DFT results

Compound; Case; Functional; Remark; Result
anatase-type TiO₂ containing 1 interstitial H and 1 Ti-site Lu for every 16 formula units; lowest-energy configuration found, zero stress, space group Pm, axes of the ideal anatase cell with a ≤ b; PBEsol on r²SCAN+rVV10 geometries; not checked against measurements; "average a-axis dynamical effective charge of oxygen -3.17 e; site-averaged b-axis Born effective charge of oxygen -3.08 e; avg. O Born effective charge (BEC, cc component) -2.76 e; average a-axis dynamical effective charge of hydrogen 0.66 e; site-averaged b-axis Born effective charge of hydrogen 0.51 e; avg. H Born effective charge (BEC, cc component) 0.40 e"
perovskite CaTiO₃ with 1 Zn and 2 Nb both substituting for Ti per 8 formula units; lowest-energy configuration found, zero stress, space group P1, pseudocubic axes with a ≤ b ≤ c; PBEsol on r²SCAN+rVV10 geometries; not checked against measurements; "average a-axis dynamical effective charge of oxygen -2.92 e; site-averaged b-axis Born effective charge of oxygen -2.93 e; avg. O Born effective charge (BEC, cc component) -2.89 e"
rutile TiO₂ supercell (8 formula units) containing 2 interstitial H plus 2 In substituting for Ti; lowest-energy configuration found, zero stress, space group Pm, axes of the ideal rutile cell with a ≤ b; PBEsol on r²SCAN+rVV10 geometries; not checked against measurements; "average a-axis dynamical effective charge of oxygen -2.71 e; site-averaged b-axis Born effective charge of oxygen -2.82 e; avg. O Born effective charge (BEC, cc component) -2.97 e; average a-axis dynamical effective charge of hydrogen 0.81 e; site-averaged b-axis Born effective charge of hydrogen 0.49 e; avg. H Born effective charge (BEC, cc component) 0.34 e"